Calculated properties

We ran PBE on hexagonal As1 P1 Ta2 (space group P-6m2, #187) and found that its lowest q = 0 optical phonon frequency ν_opt (minus sign if imaginary) is 148.4 cm-1.
When monoclinic Co1 Fe1 Ni1 Pt1 (space group P2/m, #10) is calculated with SevenNet-l3i5 (machine-learned potential), the Voigt–Reuss–Hill shear modulus is 68.67 GPa, the polycrystalline Young's modulus (Hill) is 184.6 GPa and the Hill-averaged Poisson ratio is 0.344.
We ran MACE-MPA-0+D3(BJ) (machine-learned potential) on monoclinic Hf1 Pt1 S4 (space group P2/m, #10) and found that its compression modulus is 50 GPa.
When the (010) surface of alpha-V2O5 (space group Pmmn) (11.5 Å film) is calculated with PET-OMat-S+D3(BJ) (machine-learned potential), the surface energy is 0.85 J/m2.
We ran PBE on the (11-20) CuPt-ordered GaAlAs2 surface (film thickness 8.0 Å) and found that its electron affinity is 4.12 eV.
When cubic Ga1 Mn1 (space group P213, #198) is calculated with PBEsol, the electronic DOS in a window of about ±0.2 eV centered on the Fermi energy is 0.878 states/eV per atom, the spin polarisation in the vicinity of the Fermi level is -24.71 % and the largest single-site spin moment (m_max) is 2.036 Bohr magnetons.
We ran r2SCAN on the (110) orthorhombic Ba1 Si4 Sr1 surface (space group C2221, #20) (film thickness 20.0 Å) and found that its IP is 3.33 eV.
When the (100) surface of Zn3SSe2 (space group Cmc21) (17.6 Å film) is calculated with LDA, the calculated band gap Eg is 1.77 eV.
We ran PBE on Se substituting for As in K5AuAs2 (space group P63/mmc) (1 in 8) (remark: doubtful) and found that its net spin magnetisation per cell is 0.281 Bohr magnetons and its largest single-site spin moment (m_max) is 0.010 Bohr magnetons.
When a N substitutional on C (NC) (site 2 of 4) in monoclinic C7 Nb2 Ta5 (space group C2/m, #12) (doped with 14.3% nitrogen) is calculated with PBEsol, the electronic DOS in a window of about ±0.4 eV centered on the Fermi energy is 0.334 states/eV per atom.
We ran RPBE on the (11-20) surface of Pb5SSe2Te2 (space group R3m) (8.8 Å film) and found that its calculated band gap Eg is 1.08 eV.
We ran r2SCAN+D3(BJ) on monoclinic Nb1 O4 V1 (space group P21/c, #14) and found that its calculated band gap Eg is 0.00 eV.
We ran r2SCAN on a neutral Se vacancy (VSe) in monoclinic Cu3 Se2 (space group Cm, #8) (in the copper-rich limit, using a cell of 30 atoms) (remark: doubtful: it includes the strain energy of another functional's geometry) and found that its formation enthalpy is 1.67 eV.
When ZnGeHfSnO6 (space group R3) is calculated with PBEsol, the formation energy from the elements is -2.02 eV atom⁻¹.
We ran PBEsol on the (11-20) surface of wurtzite GaP (space group P63mc) (7.6 Å film) and found that its electron affinity is 3.76 eV. Experimentally, GaP (F-43m) has an electron affinity of 3.75 eV.
We ran r2SCAN on the (001) MoAlB MAB phase surface (space group Cmcm, #63) (film thickness 6.2 Å) and found that its average nearest-neighbour interatomic distance is 2.157 Å, its slab thickness between the outermost nuclei is 4.771 Å and its minimum interatomic distance is 1.761 Å.